DFT results

Compound  System  Theory  Remark  E$_{removal}$ (neutral NH$_{3}$ to infinite separation, unrelaxed) [eV]
initially bare β-Si3N4(10-10), then modified (added HF: 6.8 per nm²)  recoil ejection of NH3 from the surface, kick along the outward normal to the group NH3 as a whole, which has no covalent bonds to the surface and whose N lies 0.69 Å below the highest atom, 1.32 nm² cell at 0 K  r2SCAN+rVV10 on r2SCAN geometries  not checked against measurements  0.66